Calculated properties

## bare W(110), reaction MoF6 → MoF5* + F* at a full inhibitor layer of 3-hexyne (bound by hexyne → C6H9* + ½ H2; 3.4 per nm²), 1.48 nm² cell
optB88-vdW//r2SCAN+rVV10 results
remark: not checked against measurements; from a constrained structure, not a true saddle; its electronic state is in doubt; the adsorbed precursor is ionized, so this holds only at about one per cell
transition-state energy relative to the adsorbed state: 0.63 eV

## a-Si3N4 with 4.3 NH2/nm² and 4.3 NH/nm², (cyclopentadienyl)tris(dimethylamido)hafnium adsorbed on a full inhibitor layer of butanal (bound by butanal → C4H8O*; 0.9 per nm²), surface cell area 1.16 nm²
HSE06-D3(BJ)//r2SCAN+rVV10 results
remark: not checked against measurements; one patch of a glass that a learned potential made; the slab has a lower form
adsorption energy of the intact molecule, negative when bound: -1.28 eV

## gas-phase reaction AuMe3(PMe3) → AuMe3 + PMe3
a collision-limit estimate on r2SCAN-D4//PBE0-D3(BJ) results
remark: not checked against measurements
log10(k∞,max/s⁻¹) at 200 °C: -0.6
log10(k∞,max/s⁻¹) at 300 °C: 2.7
log10(k∞,max/s⁻¹) at 400 °C: 5.1

## amorphous Si2N2O with 1.7 NH2, 3.4 OH and 3.4 NH per nm², etch step (*N)(*O)2Si(NH2) + HF(g) + H2O(g) → (*N)(*O)2SiF + H2O(g) + NH3(g) (HF replacing NH2, with H2O as the proton's relay), at the Si that starts bonded to O at 1.63, O at 1.64, N at 1.71 and N at 1.72 Å, whose 1.71 Å bond breaks, 1.18 nm² cell
r2SCAN+rVV10 results
remark: one patch of a glass that a learned potential made; one site of one small amorphous model; the surface is metastable, as it has a lower form
ΔE_ZPE, adsorbed reactant to TS: 0.00 eV
change in zero-point energy from the separated reactants to the transition state: 0.21 eV
zero-point contribution to the pre-reaction co-adsorption energy of the two molecules: 0.20 eV

## Si, Fe at an interstitial site adjacent to substitutional Sn, charge +1, spin 3/2, about C2v symmetry, nucleus: Si with 4 Si at 2.33 to 2.36 Å, 4.8 Å from the atom with the most spin, mean of 2 alike
r2SCAN on HSE06 geometries results
spin density integrated over the atom's Voronoi cell: 0.017 electrons

## reaction MoO(PhMe)* → MoO* + PhMe* on Mo(110)
harmonic transition-state theory on optB88-vdW//rev-vdW-DF2 results
remark: the same calculation in rev-vdW-DF2 missed its lab check on barriers; the saddle has no imaginary mode on a rigid slab
log10 of the forward rate coefficient in s⁻¹ at 200 °C: 4.0
log10 of the forward rate coefficient in s⁻¹ at 300 °C: 5.6
log10 of the forward rate coefficient in s⁻¹ at 400 °C: 6.7
log10 of the reverse rate constant in s⁻¹ at 300 °C, per site at unit coverages: 7.4

## dissociation of adsorbed CO2 into adsorbed CO and O on O-precovered Ru(0001) (5.9 O atoms per nm²), supercell area of 1.02 nm²
harmonic transition-state theory on r2SCAN+rVV10//rev-vdW-DF2 results
remark: the same calculation in rev-vdW-DF2 missed its lab check on clean surfaces' barriers; the barrier may be too high, as the path starts above the reactants' lowest state
log10 of the forward rate coefficient in s⁻¹ at 200 °C: 2.7
log10 of the forward rate coefficient in s⁻¹ at 300 °C: 4.2
log10 of the forward rate coefficient in s⁻¹ at 400 °C: 5.3
log10 of the reverse rate constant in s⁻¹ at 300 °C, per site at unit coverages: -2.2
log10 of the reactive sticking probability at 300 °C, assuming no blocking by the layer: -6.4

## the gas-phase dissociative electron attachment e⁻ + InCl2(OtBu) → InCl(OtBu) + Cl⁻
ωB97M-V//ωB97X-D3(BJ) results
remark: not checked against measurements
thermodynamic threshold energy at 0 K: 0.18 eV

## wurtzite AlN (P63mc), Be on Al's site next to a vacancy of Al, net spin 0 μB at charge -2 and 1 μB at charge -3
DD-r2SCAN results
remark: the spin is unsure; may be a broken-symmetry spin state; the pair isn't bound at some charges
charge-state transition level (−3/−2) referenced to the VBM: 3.39 eV
charge-state transition level (−3/−2) under the CBM: 3.25 eV

## the reaction Al(CH3CH(CH2)CH3)3Cl* + TiCl3* → Al(CH3CH(CH2)CH3)2Cl* + Ti(CH3CH(CH2)CH3)Cl3* on Al-terminated γ-TiAl(110)
rev-vdW-DF2 results
remark: this method puts whole depositions too far uphill
reaction energy for separately adsorbed reactants and products: -0.66 eV

## S at the fcc Cu Σ5 (210)[001] symmetric tilt GB, lowest-energy site, one solute atom per 0.86 nm²
r²SCAN results
distance from the S solute to the nearest Cu atom: 2.22 angstrom
atoms-in-molecules (AIM) charge of the S solute atom: -0.81 e
Voronoi volume VV of solute S: 11.8 Å^3

## the gas-phase dissociation WO(OMe)2⁺ → W(OMe)2 + O⁺
ωB97M-V//ωB97X-D3(BJ) results
remark: not checked against measurements; a ground state's spin is unsure
energy change on dissociation at 0 K: 13.68 eV

## clean TiN(100) surface, reaction [C5H7O2]* + Mo(NtBu)2(NMe2)2 → NMe2* + [C5H7O2]Mo(NtBu)2(NMe2)* (Mo(NtBu)2(NMe2)2 = bis(tert-butylimido)bis(dimethylamido)molybdenum) at a full inhibitor layer of acetylacetone (enol) (bound by Hacac → C5H7O2* + ½ H2; 3.4 per nm²), less one molecule per cell,, surface cell area 1.78 nm²
r2SCAN+rVV10 results
remark: not checked against measurements; other bonds change too
reaction energy with the products still adsorbed, referenced to the separated reactants: 0.34 eV

## a-Al2O3 (7.2 OH/nm²), MoO2Cl2 adsorbed on a full inhibitor layer of (dimethylamino)trimethylsilane (bound by SiMe3(NMe2) + H* → SiC3H9* + C2H7N; 2.7 per nm²), less one molecule per cell,, surface cell area 1.11 nm²
HSE06-D3(BJ)//r2SCAN+rVV10 results
remark: not checked against measurements; one patch of a glass that a learned potential made; the slab has a lower form
adsorption energy of the intact molecule, negative when bound: -1.59 eV

## initial complex of Ta(CH3)3Cl2 with SiH2Cl2 on the gas-phase ligand-exchange pathway to Ta(CH3)2Cl3 + SiH2ClCH3, singlet state
ωB97X-D3(BJ) results
interatomic distance R(Ta-C) for the bond cleaved during the reaction: 2.14 angstrom
Ta-C Mayer bond order (bond broken by the reaction): 1.11
interatomic distance R(Si-Cl) for the bond cleaved during the reaction: 2.05 angstrom
Si-Cl Mayer bond order (bond broken by the reaction): 1.12
distance between the Ta and Cl atoms that become bonded in the reaction: 3.78 angstrom
Mayer bond order of the Ta–Cl bond formed in the reaction: 0.06

## gaseous GaH(NEtMe), name: (ethylmethylamido)hydridogallium
ωB97M-V//ωB97X-D3(BJ) results
gallium 4p content of the orbital vacated by vertical electron removal: 43 %
gallium 4s content of the orbital vacated by vertical electron removal: 26 %
hydrogen 1s content of the orbital vacated by vertical electron removal: 15 %
nitrogen 2p content of the orbital vacated by vertical electron removal: 5 %
contribution from outside the free atoms' occupied shells to the orbital emptied by vertical ionisation: 7 %
root-mean-square orbital radius r_rms of the electron removed by vertical ionization: 1.8 angstrom